DFT results

## surface-fluorinated monoclinic HfO<sub>2</sub>(-111) (F coverage: 18.3 atoms/nm²), ligand transfer F* + HI → I* + HF, which hands I to a top Hf atom (originally bonded to 5 F and 3 O), 1.31 nm² surface cell
r2SCAN+rVV10 results
remark: the starting site has a lower form; the surface is metastable, as it has a lower form
change in zero-point energy from the adsorbed state to the transition state: 0.08 eV
change in zero-point energy from the separated reactants to the transition state: 0.12 eV
ΔZPE of adsorption before reaction: 0.04 eV
zero-point correction to ΔE<sub>r</sub>, non-interacting reactants to non-interacting products: 0.06 eV

## amorphous Si<sub>2</sub>N<sub>2</sub>O with surface concentrations [NH<sub>2</sub>] = 1.7 nm⁻², [OH] = 3.4 nm⁻² and [NH] = 3.4 nm⁻², etch step (*NH)2(*O)Si(OH) + HF(g) → (*NH)2SiF(OH) + *OH (HF breaking the Si-O back bond, with a neighbouring group of the surface as the proton's relay), attack on the 1.66 Å bond of the Si with pre-reaction bonds to O (1.62, 1.66 Å) and N (1.70, 1.73 Å), in a cell of 1.18 nm²
r2SCAN+rVV10 results
remark: one patch of a glass that a learned potential made; one site of one small amorphous model; the saddle covers only a later part of the step; the surface is metastable, as it has a lower form
vibrational zero-point correction to ΔE‡ with respect to the pre-reaction adsorption complex: -0.11 eV
vibrational zero-point correction to the saddle-point energy relative to the infinitely separated reactants: -0.03 eV

## I-covered W(110) (0.9 I atoms per nm² on the terrace), etch step *WI2 + *I → WI3(g) (the W is an adatom, and takes I from the terrace), 1.13 nm² surface cell
r2SCAN+rVV10 results
remark: other bonds change too
ZPE correction to E<sub>a</sub>: -0.01 eV

## Ge(100)-(2×1):Cl with one Cl on each dimer atom, etch step (*Ge)2(*GeCl)GeCl + HCl(g) → (*Ge)(*GeCl)GeCl2 + *GeH (HCl breaking the Ge-Ge back bond), 1.28 nm² surface cell
r2SCAN+rVV10 results
change in zero-point energy from the adsorbed state to the transition state: -0.06 eV
change in zero-point energy from the separated reactants to the transition state: -0.04 eV
ΔZPE of adsorption before reaction: 0.02 eV
ΔE<sub>ZPE</sub> for the reaction, from isolated reactants to product: 0.05 eV

## α-cristobalite SiO2(101) with 4.9 single silanols per nm², reaction O-HfBr3* + H2O → O-HfBr2(OH)* + HBr (co-reactant's ligand exchange; following O-H* + HfBr4 → O-HfBr3* + HBr; the grafted Hf is bonded to one O and one OH of the surface), 1.63 nm² cell
r2SCAN+rVV10 results
ΔE<sub>ZPE</sub> of the intrinsic activation barrier (adsorbed state → TS): -0.16 eV
ZPE contribution to the saddle-point energy relative to the separated reactants: -0.06 eV
zero-point correction to E<sub>ads</sub> before reaction: 0.10 eV
change in the reaction energy on including ZPE, for separated reactants going to separated products: -0.08 eV

## Si(100)-(2×1), with one F on each dimer atom, etch step (*Si)GeF3 + HF(g) → *SiH + GeF4(g) (HF breaking the last Ge-Si back bond; once the site has reacted with 2 F2; Ge in place of the reacting Si atom), 1.18 nm² cell
r2SCAN+rVV10 results
change in zero-point energy from the adsorbed state to the transition state: -0.15 eV
change in zero-point energy from the separated reactants to the transition state: -0.08 eV
ΔZPE of adsorption before reaction: 0.08 eV
zero-point correction to ΔE<sub>r</sub>, non-interacting reactants to non-interacting products: 0.00 eV

## Si(111) surface with all other surface sites capped by H, reaction CH3* + H* → CH4(g) (recombinative desorption) at two neighbouring top atoms (Si-CH3 and Ge-H), 1.15 nm² surface cell
r2SCAN+rVV10 results
ΔE<sub>ZPE</sub> of activation: -0.12 eV

## hydroxylated tetragonal SrTiO3(001), SrO-ended, with 3.3 OH that bridge two Sr and 3.3 lattice OH per nm², etch step *Sr + *OH + HF(g) + H2O(g) → *Sr-F + H2O(g) + H2O(g) (HF turning OH into H2O, with H2O as the proton's relay, with its F going to Sr), 1.21 nm² surface cell
r2SCAN+rVV10 results
remark: the saddle covers only a later part of the step; the saddle may be that of another motion; the surface is metastable, as it has a lower form
zero-point energy (ZPE) contribution to the barrier height, relative to the path's starting point: -0.03 eV
change in zero-point energy from the separated reactants to the transition state: 0.23 eV

## clean (110) face of In<sub>0.5</sub>Ga<sub>0.5</sub>P, reaction AsH3(g) → AsH2* + H* (dissociative adsorption; AsH2 goes to the Ga atom and H to the P atom) at two bonded surface atoms (bare Ga and bare P), 1.36 nm² surface cell
r2SCAN+rVV10 results
remark: one random arrangement of the alloy
ΔE<sub>ZPE</sub> of the intrinsic activation barrier (adsorbed state → TS): -0.10 eV
ZPE contribution to the saddle-point energy relative to the separated reactants: -0.04 eV
zero-point correction to E<sub>ads</sub> before reaction: 0.06 eV
change in zero-point energy from the separated reactants to the product: 0.05 eV

## H-terminated Si<sub>0.75</sub>Ge<sub>0.25</sub>(001)-(2×1), pseudomorphically strained to Si (−1.0%), reaction H* + H* → H2(g) (recombinative desorption) at the two atoms of one dimer (Ge-H and Ge-H), 2.36 nm² surface cell
r2SCAN+rVV10 results
remark: one random arrangement of the alloy
ΔE<sub>ZPE</sub> of activation: -0.11 eV
zero-point vibrational energy (ZPVE) correction to the reaction energy for forming the separated products: -0.14 eV

## β-Si<sub>3</sub>N<sub>4</sub>(0001) with a NH<sub>2</sub> coverage of 6.0 nm⁻² and a NH coverage of 6.0 nm⁻², etch step (*N)2(*NH)SiF + MeOH(g) → (*N)2SiF(OCH3)···*NH2 (MeOH adding across the Si-N back bond (to *NH)), 1.50 nm² surface cell
r2SCAN+rVV10 results
change in zero-point energy from the adsorbed state to the transition state: -0.11 eV
change in zero-point energy from the separated reactants to the transition state: -0.06 eV
ΔZPE of adsorption before reaction: 0.05 eV
ΔE<sub>ZPE</sub> for the reaction, from isolated reactants to product: 0.10 eV

## fluorinated β-Ga2O3(010), with 2.9 terminal F and 8.7 bridging F per nm², etch step *GaF3 + HCl(g) → *GaF3-Cl + H (on 1 O) (HCl splitting its H-Cl bond), 1.37 nm² surface cell
r2SCAN+rVV10 results
remark: the surface is metastable, as it has a lower form
vibrational zero-point correction to ΔE‡ with respect to the pre-reaction adsorption complex: -0.05 eV
vibrational zero-point correction to the saddle-point energy relative to the infinitely separated reactants: 0.01 eV
ΔZPE for reactant adsorption: 0.06 eV